crystal & space group & method & cell volume per atom [Å^3/atom] \\
\hline
monoclinic I2 Pb1 Se1 Sr4 & P2/m & optB88-vdW & 38.4 \\